HISS gives the F-decorated V_P near the In-terminated interface of Al2O3 on InP(001) (2.0 Å into the InP from interface 1, the upper cation-terminated (001) face of InP against Al2O3) (remark: one site in one model; shallow levels aren't counted; includes a wider rearrangement of the stack; its depth differs with its charge) a most stable defect charge state with the Fermi energy at the valence-band maximum of InP of 2 e and a q (EF at InP CBM) of 0.00 e.